Calculations on La₆SbPO₆ (#8) with MACE-MPA-0 (machine-learned potential) yield a formation energy from the elements of -2.96 eV/atom.
Calculations on VCo₃Pd₂ (#12) with N12 (remark: doubtful: it includes the strain energy of another functional's geometry) yield a formation energy from the elements of -0.01 eV/atom.
With SOGGA, we obtain for Au₂GeO₃ (#44) (remark: doubtful: it includes the strain energy of another functional's geometry) a formation energy from the elements of -0.49 eV/atom.
Calculations on CaPtGa6 (P4/mmm) with PET-OMAD-S (machine-learned potential) yield a formation energy from the elements of -0.47 eV/atom.
Calculations on Ag₂CuAsS₄ (#39) with PBEsol yield a formation energy from the elements of -0.07 eV/atom.
With PBEsol, we obtain for TiCo₄Al₃ (#139) a formation energy from the elements of -0.61 eV/atom.
With r2SCAN, we obtain for Zr₂Ti₂Cr₃N₇ (#160) a formation energy from the elements of -1.40 eV/atom.
Calculations on Fe₆ZnSi (#187) with PET-OMat-S (machine-learned potential) yield a formation energy from the elements of -0.12 eV/atom.
With r2SCAN+rVV10, we obtain for PbWS₂Se₂ (#164) a formation energy from the elements of -0.16 eV/atom.
With HSE06+D3(BJ), we obtain for ScSeF (#12) (remark: doubtful: it includes the strain energy of another functional's geometry) a formation energy from the elements of -2.85 eV/atom.
With PET-OMAD-S (machine-learned potential), we obtain for W₂As₃ (#12) a formation energy from the elements of -0.10 eV/atom.
Calculations on TaPt2 (Immm) with PBEsol yield a formation energy from the elements of -0.77 eV/atom.